Simulation summary

orthorhombic MgGeN2 (Pna21), +1% equibiaxial strain in (001) | vdW-DF-cx | orientationally averaged effective hole mass (harmonic average) 0.548 m0
HfZrGe2O8 (Pmmm) | DFT (PBE) | orientationally averaged effective hole mass (harmonic average) 2.189 m0 | Hill shear modulus 97.03 GPa | Young's modulus (Voigt–Reuss–Hill average) 249.1 GPa
MgVAsO6 (Cm), uniaxial strain ε = +1.5% along [001] | DFT (PBEsol) (remark: doubtful) | orientationally averaged effective hole mass (harmonic average) 4.819 m0
ordered AlP0.2As0.8 (Cm) | TPSS | orientationally averaged effective hole mass (harmonic average) 0.275 m0
Al5B2P7 (Imm2), +1.5% equibiaxial strain in (001) | DFT (PBEsol) | orientationally averaged effective hole mass (harmonic average) 0.315 m0 | E_strained − E_unstrained 3.932 meV per atom | mean in-plane normal stress in the tension-positive convention 2.373 GPa
Al2InGaO6 (P-6m2), at 6 GPa | DFT (PBEsol) (remark: doubtful) | orientationally averaged effective hole mass (harmonic average) 1.652 m0
CaPbHf2O6 (P4/mmm), in the unit cell of SrPbHf2O6 | TPSS (remark: doubtful) | orientationally averaged effective hole mass (harmonic average) 1.855 m0
Sc2AlN3 (Immm), -1.5% equibiaxial strain in (001) | DFT (r2SCAN) | orientationally averaged effective hole mass (harmonic average) 0.402 m0 | E_strained − E_unstrained 8.177 meV per atom | mean in-plane normal stress in the tension-positive convention -8.179 GPa
rutile ZnF2 (P42/mnm), +1.6% biaxial strain in the (001) plane | DFT (PBE) (remark: doubtful) | orientationally averaged effective hole mass (harmonic average) 1.711 m0
YScInN3 (I4mm), +2% equibiaxial strain in (100) | DFT (r2SCAN) | orientationally averaged effective hole mass (harmonic average) 0.397 m0 | E_strained − E_unstrained 11.96 meV per atom | mean in-plane normal stress in the tension-positive convention 7.117 GPa
Ga3P2As (Cc), -1% equibiaxial strain in (001) | DFT (PBE) | orientationally averaged effective hole mass (harmonic average) 0.157 m0 | E_strained − E_unstrained 2.402 meV per atom | mean in-plane normal stress in the tension-positive convention -1.759 GPa
LaAgTa2O7 (I-4m2), uniaxial strain ε = -1% along [110] | optB88-vdW | orientationally averaged effective hole mass (harmonic average) 3.843 m0
cubic CsO4Cl (F-43m), uniaxial strain ε = +0.5% along [110] | DFT (LDA) (remark: doubtful) | orientationally averaged effective hole mass (harmonic average) 2.631 m0
WMoS3Se (P3m1), +2.4% equibiaxial strain in (0001) | PBE+D3(BJ) | orientationally averaged effective hole mass (harmonic average) 0.633 m0 | E_strained − E_unstrained 16.35 meV per atom | mean in-plane normal stress in the tension-positive convention 6.073 GPa
CsRbPtI6 (F-43m) | DFT (PBEsol) (remark: doubtful) | orientationally averaged effective hole mass (harmonic average) 0.741 m0
LiAlHf2O6 (Pmm2) | DFT (PBE) (remark: doubtful) | orientationally averaged effective hole mass (harmonic average) 1.966 m0